We ran r2SCAN+D4 on NaYbS₂ (No. 166) and found that its local spin moment on Yb is 0.77 μB.

We ran optB88-vdW on KYbW₂O₈ (No. 15) and found that its local spin moment on Yb is 0.84 μB.

When NaYbP₂S₆ (No. 2) is calculated with DFT-r2SCAN, the local spin moment on Yb is 0.68 μB.